Computed values

Q: What does r²SCAN-D4/SMD//B3LYP-D4 give for the reaction of HF with InCl2(H2O)–NHIn(OH)2(H2O) (model compound for InN) that cleaves the In–N linkage in aqueous solution (3 additional explicit waters, etchant concentration 1 mol/L, via initial coordination of the entering group to the metal) (remark: this method missed its lab check; includes the metal's uptake of water; the metal may hold too few waters; forms with a further bridge, which can be much lower, were left out)?
A: The Gibbs free energy of association of the separated reactants into the reactant complex at 25 °C is -58.2 kJ/mol, the Gibbs free energy of the first transition state (In-F bond formation) relative to the separated reactants at 25 °C is -31.7 kJ/mol, the Gibbs free energy of the intermediate (bond intact, new non-water ligand on the metal) relative to the separated reactants at 25 °C is -59.1 kJ/mol, the Gibbs energy of the In–N cleavage/H-transfer transition state TS2 at 25 °C relative to the reactants at infinite separation is -5.4 kJ/mol and the relative free energy of the product complex (PC) at 25 °C, with the sum of the isolated reactants set to zero is -82.2 kJ/mol.

Q: What does r2SCAN give for B substituted at the Ti position in non-crystalline TiB2 (averaged over the different sites) (remark: not checked against measurements; a learned potential made the glass; some hops don't start from their lowest state; some hops differ from the host atom's; only 2 sites gave a value; sites were chosen for an easy hop of the host's atom)?
A: The binding energy of the solute–V_Ti pair at neighbouring sites (positive = bound) is 0.07 eV.